First-principles data

Formula  Case  Theory  Remark  Quadrupole coupling C_Q of ⁷¹Ga [MHz]
underdense amorphous InGaZnO4 of density 5.53 g/cm³  Ga atom (bonded to 4 O at 1.84 to 1.88 Å), pristine structure from quench run 4  r2SCAN with semicore states  such values missed their lab check; a learned potential made the glass  -14.6